compound	symmetry	measured	theory	result
B1 carborundum	-	SiC (phase not stated): shear modulus 186 GPa, Young's modulus 450 GPa (ceramic, 298 K)	GFN1-xTB (tight binding)	arithmetic mean of the Voigt and Reuss shear moduli 203.2 GPa; Young's modulus (Voigt–Reuss–Hill average) 475.2 GPa; c11 448.3 GPa; c12 134.9 GPa; c44 241.8 GPa
Mg2CdC3N6	C2/m	-	PET-MAD-S 1.6 (machine-learned potential)	arithmetic mean of the Voigt and Reuss shear moduli 37.67 GPa; Young's modulus (Voigt–Reuss–Hill average) 99.94 GPa; Γ-point frequency of the computational cell's topmost phonon branch 2045 cm⁻¹; alloy formation enthalpy from the R-3m parent compounds MgCN2 and CdCN2 2.304 meV/atom; Poisson's ratio (Voigt–Reuss–Hill average) 0.327; polycrystalline longitudinal elastic wave velocity v_l 6.614 km/s
Ge11Si	P3m1	-	GFN1-xTB (tight binding)	arithmetic mean of the Voigt and Reuss shear moduli 33.83 GPa; Young's modulus (Voigt–Reuss–Hill average) 87.29 GPa; c11 118.4 GPa; c12 47.64 GPa; c13 42.17 GPa
TiNbFe4 intermetallic	P63mc, #186	-	PET-OMat-S (machine-learned potential)	arithmetic mean of the Voigt and Reuss shear moduli 64.65 GPa; Young's modulus (Voigt–Reuss–Hill average) 164.5 GPa; c11 205.3 GPa; c12 64.09 GPa; c13 76.52 GPa; c33 245.4 GPa
In3PAsSb	Imm2, #44	-	SevenNet-0 (machine-learned potential)	arithmetic mean of the Voigt and Reuss shear moduli 14.84 GPa; Young's modulus (Voigt–Reuss–Hill average) 39.88 GPa; Poisson's ratio (Voigt–Reuss–Hill average) 0.344; Vickers hardness (empirical model) 2.241 GPa; polycrystalline longitudinal elastic wave velocity v_l 3.470 km/s; speed of sound (shear waves, polycrystal) 1.693 km/s
zinc cadmium selenide (Zn3CdSe4)	I-42m, #121	-	MACE-MPA-0+D3(BJ) (machine-learned potential)	arithmetic mean of the Voigt and Reuss shear moduli 13.72 GPa; Young's modulus (Voigt–Reuss–Hill average) 34.98 GPa
tantalum niobium carbide (Ta2NbC3)	I4/mmm, #139	-	PET-OMAD-S (machine-learned potential)	arithmetic mean of the Voigt and Reuss shear moduli 152.3 GPa; Young's modulus (Voigt–Reuss–Hill average) 390.5 GPa; c11 488.1 GPa; c12 271.3 GPa; c13 139.7 GPa; c33 609.2 GPa
Cs3HF2	Immm, #71	-	GGA-PBEsol	arithmetic mean of the Voigt and Reuss shear moduli 9.81 GPa; Young's modulus (Voigt–Reuss–Hill average) 25.15 GPa; Poisson's ratio (Voigt–Reuss–Hill average) 0.281; polycrystalline longitudinal elastic wave velocity v_l 2.706 km/s; speed of sound (shear waves, polycrystal) 1.492 km/s